We ran DFT-r2SCAN on the ScB2/Ga2AsSb(001) interface and found that its specific interface energy γi is 1.08 J/m2.
We ran DFT-r2SCAN on Zr-doped hcp-Co at 400 K and found that its intergranular segregation free energy is -0.568 eV, its solute segregation energy at the strongest trapping site is -0.709 eV and its ΔV per solute atom is 10.858 Å³.
When the Fd-3m Si(111)/R-3c TeO3(10-11) interface is calculated with r2SCAN+rVV10, the shortest distance across the interface is 1.61 Å.
We ran r2SCAN+rVV10 on the P63/m Ti3Se4(11-20)/Cmc21 Cs2Se3(110) interface (remark: this method failed a lab check: work of separation) and found that its separation work is 0.50 J/m2.